At the HSE12s level, akimotoite (MgSiO₃) in No. 148 (remark: doubtful: it includes the strain energy of another functional's geometry) shows an energy difference ΔE with respect to the Cmcm phase of -144.3 meV per atom.

At the LDA level, HfSi in No. 216 (remark: doubtful: it includes the strain energy of another functional's geometry) shows an energy difference ΔE with respect to the Cmcm phase of 1540 meV per atom.

At the LDA level, ZrSi₂ in No. 191 (remark: doubtful: it includes the strain energy of another functional's geometry) shows an energy difference ΔE with respect to the Cmcm phase of 373.0 meV per atom.

At the OFR2 level, low-cristobalite AlPO₄ in No. 20 shows an energy difference ΔE with respect to the Cmcm phase of -15.07 meV per atom.

According to HSE06, NbSi in No. 225 (remark: doubtful: it includes the strain energy of another functional's geometry) has an energy difference ΔE with respect to the Cmcm phase of 391.6 meV per atom.